DFT results

clean (110) surface of molybdenum, one impact of a neutral 25 eV Kr atom, normally incident on a substrate at 0 K, aimed 0.1 Å off the outermost molybdenum atom, along a line 0.10 Å from top-layer molybdenum and 1.47 Å from molybdenum 2.1 Å beneath the top, depths from the outermost substrate atom, negative on the vacuum side by r2SCAN molecular dynamics (remark: one trajectory, not a mean) => instantaneous penetration depth of the projectile at 79.9 fs -1.82 Å, instantaneous penetration depth of the projectile at 119.8 fs -2.48 Å, instantaneous penetration depth of the projectile at 155 fs -3.09 Å, instantaneous penetration depth of the projectile at 191 fs -3.72 Å
clean (100) surface of tungsten, one impact of a neutral 25 eV He atom, normal incidence, aim line 1.21 Å off one topmost W and 1.58 Å off a second topmost W, 0 K, frame of greatest force on the projectile by r2SCAN molecular dynamics (remark: the slab is thin for this impact; one trajectory, not a mean) => height of the topmost host atom minus that of the projectile 7.34 Å
H-terminated Si(111) with 5.2 H per nm² replaced by F, one impact of a neutral 25 eV Ar atom, perpendicular incidence, target point 0.1 Å from the highest Si, line 0.10 Å from H lying 1.5 Å above the top and 0.10 Å from Si lying at the top, substrate at 0 K, depth zero at the host's highest atom and negative above it by r2SCAN molecular dynamics (remark: one trajectory, not a mean) => instantaneous penetration depth of the projectile at 1.2 fs -4.42 Å, instantaneous penetration depth of the projectile at 7.1 fs -3.78 Å, instantaneous penetration depth of the projectile at 13 fs -3.13 Å, instantaneous penetration depth of the projectile at 19 fs -2.51 Å, instantaneous penetration depth of the projectile at 22.2 fs -2.21 Å, instantaneous penetration depth of the projectile at 26.6 fs -1.87 Å
hydroxylated monoclinic HfO<sub>2</sub>(-111), 2.3 terminal and 2.3 bridging OH groups per square nanometre, after 3.1 OH-to-chlorine exchanges per square nanometre, one impact of a neutral 25 eV Ar atom, incident at 90° to the surface plane, undeflected path 0.33 Å from Hf and 1.66 Å from O, respectively 1.4 and 0.9 Å beneath the highest host atom, depth positive below that atom, target temperature 0 K by r2SCAN molecular dynamics (remark: one trajectory, not a mean) => instantaneous penetration depth of the projectile at 1.2 fs -3.02 Å, instantaneous penetration depth of the projectile at 7.1 fs -2.37 Å, instantaneous penetration depth of the projectile at 13 fs -1.72 Å, instantaneous penetration depth of the projectile at 18.9 fs -1.07 Å, instantaneous penetration depth of the projectile at 24.9 fs -0.46 Å, instantaneous penetration depth of the projectile at 30.1 fs -0.12 Å